Computed values

- AlClI(ads) on Al3Sc(111) with Al/Sc termination: rev-vdW-DF2 d_min(Al_ads-Al_surf) 2.66 angstrom, minimum bond length from adsorbed-species aluminum to surface scandium 2.98 angstrom, minimum bond length from adsorbed-species iodine to surface scandium 3.01 angstrom, d(Al–Cl) in the adsorbate 2.13 angstrom, d(Al–I) in the adsorbate 2.67 angstrom